Calculated properties

| crystal | symmetry | system | functional | remark | result |
|---|---|---|---|---|---|
| InP (F-43m) with As on 3.12% of the P sites (6.1×10²⁰ cm⁻³) | - | periodic array of neutral dopants, at the undoped r2SCAN+rVV10 lattice, no spin-orbit coupling | LAK on r²SCAN geometries | the same calculation in HSE06 missed its lab check | calculated bandgap shift upon doping, measured between the host-like band edges -0.017 eV |
| MgO (magnesium oxide) | - | substitutional lead on the magnesium site, charge 0, atom: Pb with 6 O at 2.33 to 2.34 Å, part of the defect | PBEsol ΔSCF on r²SCAN geometries | such values missed their lab check, which had only other elements; the frozen core may make Pb's shifts too large | Pb 4f core-level binding energy shift relative to substitutional Pb on the Mg site in charge state +2 -2.40 eV |
| amorphous oxide with a metal composition of In:Ga:Zn = 3:2:1 | - | O atom (bonded to 1 In and 2 Ga; to 2 In and 2 Ga without the defect; 2.97 Å from the defect) at an O vacancy holding one H (charge -1; as H on metal; the missing O was bonded to 1 In, 1 Ga and 1 Zn; nearest metals In at 1.9 Å, Ga at 2.0 Å, Zn at 2.4 Å, In at 2.5 Å and Ga at 3.0 Å) | LAK on r²SCAN geometries | such values missed their lab check; a learned potential made the glass; it may ionize in a larger cell; metals trap two of the electrons, and in HSE06 such forms are almost never as stable as charge +1; includes a lasting rearrangement of the glass | ¹⁷O QCC (C_Q) 3.99 MHz |
| gas-phase reaction Mo(CO)5(CNMe) → Mo(CO)4(CNMe) + CO | - | CNMe: methyl isocyanide | a collision-limit estimate on ωB97M(2)//PBE0-D3(BJ) | not checked against measurements | upper bound on log10(k∞/s⁻¹) at 200 °C 0.2; upper bound on log10(k∞/s⁻¹) at 300 °C 3.4; upper bound on log10(k∞/s⁻¹) at 400 °C 5.6 |
| GaAs (F-43m) with Sn on 6.25% of the As sites (1.4×10²¹ cm⁻³) | - | periodic array of neutral dopants, at the undoped r2SCAN lattice, no spin-orbit coupling | LAK on r²SCAN geometries | the same calculation in HSE06 missed its lab check | BM shift (undoped host, RBA, same hole density p) 0.627 eV; hole optical mass from rigid-band filling of the pure host to the same carrier concentration 0.453 m₀; rigid-band unscreened plasma energy of the pristine host at equal hole density 2.05 eV |
| amorphous gallium-zinc oxide (1:5 Ga:Zn) | - | Zn atom (bonded to 4 O; 3.76 Å from the defect) at an O vacancy with one H 2.3 Å away (charge -1; as H on metal; the missing O was bonded to 1 Ga and 3 Zn; the metals nearest to the vacant site are Zn at 1.3 Å, Ga at 1.5 Å, Zn at 2.0 Å, Zn at 2.4 Å and Zn at 3.5 Å) | LAK on r²SCAN geometries | such values missed their lab check; a learned potential made the glass; metals trap two of the electrons, and in HSE06 such forms are almost never as stable as charge +1 | zinc-67 quadrupolar coupling C_Q 27.4 MHz |
| amorphous oxide with a metal composition of In:Ga:Zn = 2:3:1 | - | Ga atom (bonded to 4 O; 3.22 Å from the defect) at an O vacancy holding two H (charge 0; as two H on metals; the missing O was bonded to 1 In and 2 Ga; nearest metals Ga at 2.0 Å, In at 2.1 Å, Ga at 2.5 Å, In at 3.0 Å and Ga at 3.4 Å) | HSE06 on r²SCAN geometries | such values missed their lab check; a learned potential made the glass | C_Q (e²qQ/h) of ⁷¹Ga -20.8 MHz |
| the reaction (CH3)3CNH2* → CH3C(CH2)(CH3)NH2* + H* on Rh(111) precovered with 1.9 (MeCp) per nm² | - | 1.57 nm² cell | rev-vdW-DF2 | - | C-H bond length in the transition state (breaking bond) 1.54 Å; imaginary frequency of the transition state (magnitude, rigid slab) 953 cm-1; net adsorbate charge at the transition state from Bader analysis 0.05 e; ZPVE correction to the forward barrier height -0.15 eV |
| hydroxylated m-HfO<sub>2</sub>(001) slab with 7.6 bridge-bonded OH per nm² of surface | - | C atom (bonded to H and 2 C) of intact adsorbed acetylacetone (enol), 0.95 nm⁻² coverage | r²SCAN on r²SCAN+rVV10 geometries | at best metastable, as a reacted form is lower | net Bader charge of the carbon atom in the ground state 0.07 e; Bader charge of C with the core hole (hole charge included) -1.25 e; Bader electrons gained by the adsorbate upon core-hole creation (overestimates the charge transfer) 0.12 |
| hexagonal lanthana | P-3m1, no. 164 | substitutional zirconium on the lanthanum site, charge 0, spin 1/2, about Cs symmetry, nucleus: La with 7 O at 2.32 to 2.79 Å, 3.72 Å from the atom with the most spin | DD-PBE0 on HSE06 geometries | hardly checked against measurements for such a metal; this charge is never the stable one; the isotropic part lacks core polarization | isotropic part of the ¹³⁹La hyperfine tensor 48.1 MHz; anisotropic HF constant b of ¹³⁹La (defined by A∥ = a + 2b) -0.93 MHz |
| gas-phase reaction BCl<sub>3</sub> + CH<sub>3</sub>SH → BCl<sub>2</sub>SCH<sub>3</sub> + HCl | - | - | transition-state theory with Eckart tunneling on CCSD(T)//ωB97X-D3(BJ) | the same calculation in ωB97M-V missed its lab check on rates | log10(k<sub>∞</sub>/cm³ molecule⁻¹ s⁻¹) at 100 °C -24.1; log10(k<sub>∞</sub>/cm³ molecule⁻¹ s⁻¹) at 200 °C -21.9; log10(k<sub>∞</sub>/cm³ molecule⁻¹ s⁻¹) at 300 °C -20.5; log10(k<sub>∞</sub>/cm³ molecule⁻¹ s⁻¹) at 400 °C -19.4 |
| Mg replacing Al in the Mo(110) / a-Al<sub>2</sub>O<sub>3</sub> / Mo(110) stack with 6.2 O atoms per nm² in excess | - | in a-Al<sub>2</sub>O<sub>3</sub>, 9.4 Å from the outermost atomic plane of the electrode at interface 2, coordinated by 4 O, 8.9×10¹³ cm⁻² | LAK | one site in one model; a lone defect's would differ; not checked against measurements | formation energy at the electrode's Fermi level (against hcp Mg and fcc Al) 1.02 eV |
| fluorinated (-111) surface of monoclinic ZrO<sub>2</sub> with 18.0 F atoms per nm² | - | reaction Zr* + 4 F* + 4 Si(CH3)3(OCH3)(g) → Zr vacancy + Zr(OCH3)4(g) + 4 SiF(CH3)3(g) at a top Zr atom (originally bonded to 6 F; already out on the surface, 6.4 Å from its lattice site), reconstructed surface, 1.33 nm² cell | RPBE//r²SCAN+rVV10 | r2SCAN+rVV10 missed its lab check on which materials etch; the surface has many rebuilt forms, and lower ones may exist; the surface is metastable, as it has a lower form | total reaction energy per atom removed 0.57 eV |
| NbP | I41md | free-standing 0.66 nm thick (112) film, 6 atomic layers, unlike faces with the top one Nb-terminated, with 3.4 H atoms/nm² adsorbed in an ordered layer on the top face, 300 K, current along [1-10], by projection on atomic spheres | r2SCAN meta-GGA | very sensitive to the Fermi level | ballistic conductance fraction on the H adatoms 0.1 %; relative contribution of atomic layer 1 from the top (niobium) to the ballistic conductance 41.7 %; relative contribution of atomic layer 2 from the top (phosphorus) to the ballistic conductance 2.4 %; relative contribution of atomic layer 3 from the top (niobium) to the ballistic conductance 17.1 %; relative contribution of atomic layer 4 from the top (phosphorus) to the ballistic conductance 0.9 %; relative contribution of atomic layer 5 from the top (niobium) to the ballistic conductance 35.1 % |
| gaseous AlMe(OtBu) | - | name: (tert-butoxo)(methyl)aluminium | binary-encounter-Bethe (BEB) theory on G0W0 levels//ωB97X-D3(BJ) | not checked against measurements | total cross section for ionization by electron impact at 50 eV 19.2 Å²; total cross section for ionization by electron impact at 70 eV 20.1 Å²; total cross section for ionization by electron impact at 100 eV 19.4 Å²; total cross section for ionization by electron impact at 200 eV 15.2 Å²; total cross section for ionization by electron impact at 500 eV 8.81 Å²; total cross section for ionization by electron impact at 1000 eV 5.32 Å² |
| rhombohedral LaAlO3 | R-3c | As on La's site | r2SCAN meta-GGA | - | number of unpaired electrons (q = +2) 0.0; number of unpaired electrons (q = 0) 0.0; number of unpaired electrons (q = -1) 1; number of unpaired electrons (q = -2) 0.0; on-site magnetic moment of As in the -1 charge state, integrated over the PAW sphere 0.46 μB |